Simulation summary

compound & symmetry & system & functional & calculated band gap [eV] \\
\hline
tetragonal InGa$_{2}$BSb$_{4}$ & P$\bar{4}$m2 & - & DFT-HSE06 & 0.26 \\
Hf3ZrFe4 & P4/mmm & +3.38% shear strain between [110] and [001] & MS-PBEl & 0.00 \\
monoclinic CdSnAsSb & Cc & +2% uniaxial strain along [001], other dimensions held & DFT-PBEsol & 0.00 \\
monoclinic C$_{2}$H$_{12}$N$_{12}$O$_{4}$ & C2/c & at 4 GPa & DD-r2SCANH & 4.56 \\